DFT results

Compound & Functional & Frequency of the highest optical mode at the Γ point (LO–TO splitting included) [1/cm] \\
\hline
gadolinium aluminate perovskite & r2SCAN, with HSE06's ε∞ & 754 \\